Calculated properties

r2SCAN meta-GGA predicts that an In atom (bonded to 6 O; 2.63 Å from the defect) at interstitial H (charge +1; as a hydroxyl; nearest metals In at 2.5 Å, Zn at 2.6 Å, In at 2.6 Å, Zn at 2.7 Å and Zn at 2.8 Å) in amorphous In-Ga-Zn oxide (In:Ga:Zn = 2:1:3) (remark: such values missed their lab check, which had only other elements; a learned potential made the glass; the sign means little, as η is near 1) has a C_Q(¹¹⁵In) of 50 MHz and an asymmetry parameter of the nuclear quadrupole interaction of 0.96.
LAK on r2SCAN geometries predicts that an In atom (bonded to 5 O and 1 H; to 4 O without the defect; 1.86 Å from the defect) at interstitial H (charge -1; as H on metal; nearest metals Ga at 1.8 Å, In at 1.9 Å, In at 3.0 Å, In at 3.6 Å and In at 3.7 Å) in amorphous In-Ga oxide (In:Ga = 1:1) (remark: such values missed their lab check, which had only other elements; a learned potential made the glass; usually not the lowest form at this charge; includes a lasting rearrangement of the glass) has a C_Q(¹¹⁵In) of 302 MHz.
r2SCAN meta-GGA gives an In atom (neighbours O at 2.11, 2.20, 2.38, 2.39, 2.48 and 2.60 Å; H at 1.75 Å; nearest metal In at 3.06 Å; 1.75 Å from the defect) at interstitial H (charge -1; as H on metal; nearest metals In at 1.7 Å, Ga at 2.6 Å, In at 2.8 Å, In at 3.0 Å and In at 3.4 Å) in In-Ga-O in the amorphous phase (In:Ga at. ratio 2:1) (remark: such values missed their lab check, which had only other elements; a learned potential made the glass; usually not the lowest form at this charge; includes a lasting rearrangement of the glass) a C_Q(¹¹⁵In) of -346 MHz and an asymmetry parameter of the nuclear quadrupole interaction of 0.85.
HSE06 on r2SCAN geometries gives an In atom (bonded to 4 O; to 5 O without the defect; 3.31 Å from the defect) at an O vacancy with one H 2.7 Å away (charge -1; as H on metal; the missing O was bonded to 2 In and 1 Zn; the metals nearest to the vacant site are Zn at 1.7 Å, In at 1.7 Å, In at 2.3 Å, Zn at 3.2 Å and In at 3.3 Å) in amorphous InGaZnO4 of low density (5.53 g/cm³) (remark: such values missed their lab check, which had only other elements; a learned potential made the glass; metals trap two of the electrons, and in HSE06 such forms are almost never as stable as charge +1; the sign means little, as η is near 1) a C_Q(¹¹⁵In) of -249 MHz.
LAK on r2SCAN geometries predicts that an In atom (bonded to 4 O; to 5 O without the defect; 2.19 Å from the defect) at an O vacancy (charge 0; the missing O was bonded to 2 In and 2 Ga; nearest metals Ga at 1.6 Å, In at 2.0 Å, In at 2.2 Å, Ga at 2.2 Å and Zn at 3.5 Å) in amorphous InGaZnO_x (In/Ga/Zn molar ratio 2/3/1) (remark: such values missed their lab check, which had only other elements; a learned potential made the glass) has a C_Q(¹¹⁵In) of 312 MHz.
HSE06 on r2SCAN geometries gives an In atom (bonded to 5 O; to 6 O without the defect; 2.26 Å from the defect) at an O vacancy (charge +2; the missing O was bonded to 2 In and 1 Ga; nearest metals In at 2.3 Å, Ga at 2.3 Å, In at 2.4 Å, Ga at 3.2 Å and In at 3.4 Å) in In-Ga-O in the amorphous phase (In:Ga at. ratio 3:1) (remark: such values missed their lab check, which had only other elements; a learned potential made the glass; includes a lasting rearrangement of the glass) a C_Q(¹¹⁵In) of 330 MHz.
LAK on r2SCAN geometries predicts that an In atom (bonded to 5 O; 3.37 Å from the defect) at an O vacancy holding one H (charge -1; as H on metal; the missing O was bonded to 3 In; nearest metals In at 1.7 Å, In at 1.9 Å, In at 2.2 Å, In at 3.3 Å and In at 3.7 Å) in amorphous In-Zn oxide (In:Zn = 2:1) (remark: such values missed their lab check, which had only other elements; a learned potential made the glass; it may ionize in a larger cell; metals trap two of the electrons, and in HSE06 such forms are almost never as stable as charge +1; the sign means little, as η is near 1) has a C_Q(¹¹⁵In) of -211 MHz.
LAK on r2SCAN geometries gives an In atom (bonded to 6 O at 2.12 to 2.27 Å) in amorphous In-Zn oxide (In:Zn = 5:1) (defect-free, quenched sample 3) (remark: such values missed their lab check, which had only other elements; a learned potential made the glass) a C_Q(¹¹⁵In) of 197 MHz.
r2SCAN meta-GGA predicts that an In atom (bonded to 6 O; 3.84 Å from the defect) at interstitial H (charge -1; as a hydroxyl; nearest metals Zn at 2.4 Å, Zn at 2.4 Å, Zn at 2.4 Å, Ga at 2.6 Å and In at 2.7 Å) in amorphous InGaZnO_x (In/Ga/Zn molar ratio 1/3/2) (remark: such values missed their lab check, which had only other elements; a learned potential made the glass; metals trap two of the electrons, and in HSE06 such forms are almost never as stable as charge +1; includes a lasting rearrangement of the glass; the sign means little, as η is near 1) has a C_Q(¹¹⁵In) of 190 MHz and an asymmetry parameter of the nuclear quadrupole interaction of 0.98.
LAK on r2SCAN geometries gives an In atom (bonded to 6 O; 2.64 Å from the defect) at interstitial H (charge +1; as a hydroxyl; nearest metals Zn at 2.5 Å, Zn at 2.6 Å, Zn at 2.6 Å, In at 2.6 Å and In at 2.8 Å) in In-Zn-O in the amorphous phase (In:Zn at. ratio 1:1) (remark: such values missed their lab check, which had only other elements; a learned potential made the glass) a C_Q(¹¹⁵In) of -266 MHz.
r2SCAN meta-GGA predicts that an In atom (with a share of the trapped electrons; neighbours O at 2.18, 2.22, 2.24 and 2.45 Å; nearest metal Ga at 2.68 Å; 1.72 Å from the defect) at an O vacancy holding one H (charge -1; as H on metal; the missing O was bonded to 1 In and 2 Ga; nearest metals Ga at 1.6 Å, In at 1.7 Å, Ga at 2.1 Å, In at 3.5 Å and In at 3.6 Å) in amorphous InGaZnO_x (In/Ga/Zn molar ratio 4/1/1) (remark: such values missed their lab check, which had only other elements; a learned potential made the glass; it may ionize in a larger cell; metals trap two of the electrons, and in HSE06 such forms are almost never as stable as charge +1) has a C_Q(¹¹⁵In) of -262 MHz and an asymmetry parameter of the nuclear quadrupole interaction of 0.34.
LAK on r2SCAN geometries predicts that an In atom (bonded to 5 O; 3.23 Å from the defect) at an O vacancy with one H 3.9 Å away (charge -1; as H on metal; the missing O was bonded to 2 In and 1 Zn; the metals nearest to the vacant site are Ga at 1.1 Å, Zn at 1.8 Å, Zn at 2.0 Å, In at 3.3 Å and Zn at 3.4 Å) in amorphous InGaZnO_x (In/Ga/Zn molar ratio 3/1/1) (remark: such values missed their lab check, which had only other elements; a learned potential made the glass; it may ionize in a larger cell; metals trap two of the electrons, and in HSE06 such forms are almost never as stable as charge +1) has a C_Q(¹¹⁵In) of 171 MHz.
HSE06 on r2SCAN geometries predicts that an In atom (bonded to 6 O; 3.37 Å from the defect) at an O vacancy (charge +2; the missing O was bonded to 3 In; nearest metals In at 2.0 Å, In at 2.1 Å, In at 2.2 Å, In at 3.4 Å and In at 3.6 Å) in non-crystalline In2O3 (remark: such values missed their lab check, which had only other elements; a learned potential made the glass) has a C_Q(¹¹⁵In) of -245 MHz.
r2SCAN meta-GGA gives an In atom (bonded to 6 O; 3.61 Å from the defect) at an O vacancy holding one H (charge -1; as H on metal; the missing O was bonded to 4 Zn; nearest metals Zn at 1.7 Å, Zn at 1.7 Å, Zn at 1.9 Å, Zn at 2.3 Å and Zn at 3.2 Å) in amorphous In-Zn oxide (In:Zn = 1:2) (remark: such values missed their lab check, which had only other elements; a learned potential made the glass; it may ionize in a larger cell; metals trap two of the electrons, and in HSE06 such forms are almost never as stable as charge +1) a C_Q(¹¹⁵In) of -148 MHz and an asymmetry parameter of the nuclear quadrupole interaction of 0.63.
LAK on r2SCAN geometries gives an In atom (bonded to 6 O; 3.65 Å from the defect) at interstitial H (charge +1; as a hydroxyl; nearest metals Ga at 2.4 Å, Ga at 2.4 Å, Ga at 3.0 Å, Ga at 3.1 Å and In at 3.4 Å) in amorphous In-Ga oxide (In:Ga = 1:2) (remark: such values missed their lab check, which had only other elements; a learned potential made the glass; the sign means little, as η is near 1) a C_Q(¹¹⁵In) of -224 MHz.
HSE06 on r2SCAN geometries gives an In atom (bonded to 5 O; 3.96 Å from the defect) at an O vacancy holding one H (charge -1; as H on metal; the missing O was bonded to 1 In, 1 Ga and 1 Zn; nearest metals Zn at 1.9 Å, Ga at 1.9 Å, In at 2.2 Å, Ga at 3.2 Å and In at 3.7 Å) in amorphous InGaZnO_x (In/Ga/Zn molar ratio 3/2/1) (remark: such values missed their lab check, which had only other elements; a learned potential made the glass; metals trap two of the electrons, and in HSE06 such forms are almost never as stable as charge +1) a C_Q(¹¹⁵In) of -305 MHz.
HSE06 on r2SCAN geometries gives an In atom (bonded to 6 O; 3.01 Å from the defect) at interstitial H (charge +1; as a hydroxyl; nearest metals Ga at 2.5 Å, Ga at 2.5 Å, Zn at 2.9 Å, In at 3.0 Å and In at 4.0 Å) in amorphous InGaZnO_x (In/Ga/Zn molar ratio 1/2/1) (remark: such values missed their lab check, which had only other elements; a learned potential made the glass; includes a lasting rearrangement of the glass) a C_Q(¹¹⁵In) of 229 MHz.
HSE06 on r2SCAN geometries gives an In atom (with a share of the trapped electrons; neighbours O at 2.10, 2.15, 2.32 and 2.49 Å; nearest metal Zn at 2.54 Å; 1.97 Å from the defect) at an O vacancy with one H 2.2 Å away (charge -1; as H on metal; the missing O was bonded to 2 In and 1 Zn; the metals nearest to the vacant site are Zn at 1.7 Å, In at 2.0 Å, In at 2.4 Å, Zn at 2.9 Å and Ga at 3.5 Å) in amorphous InGaZnO_x (In/Ga/Zn molar ratio 2/1/2) (remark: such values missed their lab check, which had only other elements; a learned potential made the glass; metals trap two of the electrons, and in HSE06 such forms are almost never as stable as charge +1) a C_Q(¹¹⁵In) of -476 MHz and an asymmetry parameter of the nuclear quadrupole interaction of 0.43.
LAK on r2SCAN geometries predicts that an In atom (bonded to 6 O; 3.19 Å from the defect) at an O vacancy holding one H (charge -1; as H on metal; the missing O was bonded to 2 In and 1 Ga; nearest metals Ga at 1.6 Å, In at 1.7 Å, In at 2.4 Å, Zn at 3.3 Å and Zn at 3.7 Å) in amorphous InGaZnO_x (In/Ga/Zn molar ratio 5/1/6) (remark: such values missed their lab check, which had only other elements; a learned potential made the glass; it may ionize in a larger cell; metals trap two of the electrons, and in HSE06 such forms are almost never as stable as charge +1) has a C_Q(¹¹⁵In) of -198 MHz.